Computed values

With DFT-PBEsol, we obtain for the band of the O-H stretch of OH bonded to Hf (one mode per cell) at the reacting site after the step Hf-O-H* + ZrCl4 → Hf-O-ZrCl3* + HCl (earlier: HfCl4 binds at O-H and loses Cl as HCl, then H2O replaces the grafted group's Cl with OH, releasing HCl (three times)) on alpha-cristobalite SiO2 (101) surface carrying 4.9 × 10¹⁴ single silanols/cm² (cell covering 1.6 square nanometres) (remark: not checked against measurements; the product may have lower forms; rough, from few k-points) a sum of the two in-plane components of the infrared intensity per cell of 160 km/mol. With rev-vdW-DF2, we obtain for the band of the antisymmetric Hf-O stretch of O bonded to three Hf (mixed with the skeletal bend at Hf bonded to seven O; one mode per cell) at the reacting site after the step O-H* + HfI4 → O-HfI3* + HI on hydroxylated m-HfO2(-111) with 2.3 terminal and 2.3 bridging OH groups per nm² (cell covering 1.3 square nanometres) (remark: not checked against measurements; the product may have lower forms) an infrared intensity I_⊥ (per cell, field perpendicular to the surface plane) of 120 km/mol. With DFT-PBEsol, we obtain for the band of the umbrella of SiH3 bonded to Ge (one mode per cell) at the reacting site after the step SiH4(g) → SiH3* + H* (at neighbouring atoms of two dimers in one row (bare Ge and bare Ge)) on bare silicon (001) surface with a 2×1 reconstruction (cell covering 2.4 square nanometres) (remark: not checked against measurements; the product may have lower forms) an infrared intensity I_⊥ (per cell, field perpendicular to the surface plane) of 130 km/mol. With rev-vdW-DF2, we obtain for the band of the torsion of CH3 bonded to N (mixed with the skeletal bend at N bonded to two C, Hf and Ru; rock of CH3 bonded to N; the higher in wavenumber of 2 such; one mode per cell) at the reacting site after the step Hf(NMe2)4 → Hf(NMe2)3* + NMe2* on bare (0001)-oriented Ru (cell covering 1.0 square nanometres) (remark: not checked against measurements; the product may have lower forms) an infrared intensity I_⊥ (per cell, field perpendicular to the surface plane) of 0.8 km/mol. With r²SCAN+rVV10, we obtain for the band of the antisymmetric N-H stretch of NH2 bonded to Mo (mixed with the antisymmetric N-H stretch of NH2 bonded to Si; one mode per cell) at the reacting site after the step N-MoF5* + NH3 → N-MoF4(NH2)* + HF (earlier: MoF6 binds at N-H and loses F as HF; one surface proton had also moved) on (0001)-oriented β-Si3N4 with 6.0 NH2 and 6.0 NH surface species per nm² (cell covering 1.5 square nanometres) (remark: not checked against measurements; the product may have lower forms) an infrared intensity I_⊥ (per cell, field perpendicular to the surface plane) of 4.9 km/mol. Calculations on the band of the Ge-H stretch of GeH bonded to three Ge (2 modes per cell) at the reacting site after the step AsH3(g) → AsH2* + H* (at two bonded surface atoms (bare Ge and bare Ge)) on otherwise H-terminated Ge(110) (cell covering 1.4 square nanometres) with rev-vdW-DF2 (remark: not checked against measurements; the product may have lower forms) yield an infrared intensity I_⊥ (per cell, field perpendicular to the surface plane) of 21 km/mol. Calculations on the band of the bend of NH bonded to three Al (the lower in wavenumber of 2 such; one mode per cell) at the reacting site after the step N-H* + MoO2Cl2 → N-MoO2Cl* + HCl on AlN(10-10), with one NH2 on each top Al and one H on each top N (0.9 nm² cell) with rev-vdW-DF2 (remark: not checked against measurements; the product may have lower forms) yield an infrared intensity I_⊥ (per cell, field perpendicular to the surface plane) of 20 km/mol. With DFT-PBEsol, we obtain for the band of the C-Si stretch of SiH3 bonded to C (mixed with the motion of the slab's own bonds; one mode per cell) at the reacting site after the step SiH4(g) → SiH3* + H* (at two bonded surface atoms (bare Si and bare C)) on otherwise H-covered 4H-SiC(11-20) (1.1 nm² cell) (remark: not checked against measurements; the product may have lower forms; rough, from few k-points) a sum of the two in-plane components of the infrared intensity per cell of 190 km/mol. Calculations on the band of the Si-H stretch of SiH bonded to three Ge (mixed with the Si-H stretch of SiH bonded to two Ge and Si; one mode per cell) on H-passivated Si0.5Ge0.5(100)-2×1 surface with one H atom per dimer atom (cell covering 1.2 square nanometres) with rev-vdW-DF2 (remark: not checked against measurements; one random arrangement of the alloy) yield an infrared intensity I_⊥ (per cell, field perpendicular to the surface plane) of 1.7 km/mol. With DFT-PBEsol, we obtain for the band of the umbrella of CH3 bonded to Si (3 modes per cell) at the reacting site after the step O-H* + SiMe3(NMe2) → O-SiMe3* + HNMe2 on Al2O3 (amorphous, surface OH: 7.2 nm⁻²) (cell covering 1.1 square nanometres) (remark: not checked against measurements; one small patch, and a learned potential made the glass; the product may have lower forms) an infrared intensity I_⊥ (per cell, field perpendicular to the surface plane) of 38 km/mol. With DFT-PBEsol, we obtain for the band of the bend of OH bonded to Ga and In (the 2nd highest in wavenumber of 3 such; one mode per cell) on InGaZnO4 (amorphous, surface OH: 6.9 nm⁻²) (cell covering 1.2 square nanometres) (remark: not checked against measurements; one small patch, and a learned potential made the glass) an infrared intensity I_⊥ (per cell, field perpendicular to the surface plane) of 7.9 km/mol.